Simulation summary

We ran HSE06 hybrid DFT on a C atom (bonded to 3 C at 1.51 to 1.53 Å; 0.8 Å from the defect's centre; 1.2 Å into the 4H-SiC from the interface at the Si face (0001) of 4H-SiC) at a regular C-C bond (charge +2; 1.2 Å into the 4H-SiC from the interface at the Si face (0001) of 4H-SiC) in a stack of SiO2 on the polar faces of 4H-SiC (model 4) (remark: one small model of the interface; a bond of the stack has broken) and found that its ground-state C partial charge from intrinsic atomic orbitals is 0.24 e.